ordered NaSbSe$_{0.5}$S$_{1.5}$ (Pm, monoclinic)
functional: GGA-PBEsol
atomic volume: 23.1 Å^3/atom

(1 0 0) IrCeGe$_3$ surface (I4mm, tetragonal), 4.4 Å film
functional: r²SCAN
magnetization M: 0.11 μB/atom